[r2SCAN+rVV10] Al5Ag3S9 (Cc), (11-1) surface: surface energy = 0.7 J/m2
[r2SCAN] Pt5In3 (R3m), (0001) surface: surface energy = 1.0 J/m2
[r2SCAN+rVV10] LaSe2 (P21/c), (10-2) surface: surface energy = 0.8 J/m2
[r2SCAN] ScNi4Si (P63/mmc), (11-21) surface, no spin: surface energy = 2.1 J/m2
[r2SCAN] Ta4C5 (I4/m), (001) surface: surface energy = 1.6 J/m2
[r2SCAN] Rh5Y (P6/mmm), (0001) surface: surface energy = 2.1 J/m2
[r2SCAN] Cu12Si (Im-3), (301) surface: surface energy = 1.7 J/m2
[r2SCAN] Ti2HfSi6 (Cmcm), (132) surface: surface energy = 1.7 J/m2
[r2SCAN+rVV10] Ir9La4Si2 (P-3m1), (10-11) surface: surface energy = 2.1 J/m2
[r2SCAN] Al3Na4HSi3O12 (P-43n), (111) surface: surface energy = 1.1 J/m2
[r2SCAN+rVV10] Rb2Na (P63/mmc), (11-21) surface (remark: perhaps lowered by a distortion): surface energy = 0.1 J/m2
[r2SCAN] Ga15CrV47BC16 (Pm), (100) surface: surface energy = 2.9 J/m2
[r2SCAN] Pt2La2O7 (Fd-3m), (211) surface: surface energy = 1.6 J/m2
[r2SCAN+D4] TbGeSe3 (P2_1/c), (101) surface: surface energy = 0.5 J/m2
[r2SCAN] NbAl (Cmmm), (110) surface: surface energy = 2.3 J/m2
[r2SCAN+rVV10] Sr3PtBO2N (P4/nmm), (112) surface: surface energy = 1.0 J/m2
[r2SCAN+rVV10] BaCa2Ru2O7 (P42/mnm), (110) surface: surface energy = 1.3 J/m2
[r2SCAN] IrSi (P213), (401) surface: surface energy = 1.6 J/m2
[r2SCAN] Pd27OsMn4 (Pm-3m), (111) surface: surface energy = 1.6 J/m2
[r2SCAN] W2N3 (ditungsten trinitride) (P6_3/mcm), (20-23) surface: surface energy = 2.6 J/m2
[r2SCAN] LaNiGa2 (Cmcm), (131) surface, no spin: surface energy = 1.1 J/m2
[r2SCAN+rVV10] CdPbBr4 (P2/c), (110) surface: surface energy = 0.2 J/m2
[r2SCAN+U] AlBe4CuO6 (R-3m), (01-12) surface: surface energy = 1.4 J/m2
[r2SCAN] MgLaSrSbO6 (P2_1), (112) surface (remark: may be polar): surface energy = 1.5 J/m2
[r2SCAN] Ti2OTe2 (I4/mmm), (001) surface: surface energy = 0.0 J/m2
[r2SCAN+rVV10] RuMoV2 (Fm-3m), (331) surface: surface energy = 3.6 J/m2
[r2SCAN] MgAl6SiAs8 (P-42m), (110) surface: surface energy = 0.8 J/m2
[r2SCAN] MoTiC2 (P6_3/mmc), (10-12) surface: surface energy = 2.9 J/m2
[r2SCAN] Ta2O5 (tantalum pentoxide) (C2/m), (20-1) surface (remark: perhaps lowered by a distortion): surface energy = 0.5 J/m2
[r2SCAN] TiCuLaSrO6 (P2/c), (41-1) surface: surface energy = 1.3 J/m2
[r2SCAN+rVV10] InPb5Cs6Br18 (P2_1), (010) surface: surface energy = 0.2 J/m2
[r2SCAN] ThNi2Ir3 (P6/mmm), (10-10) surface, no spin: surface energy = 2.5 J/m2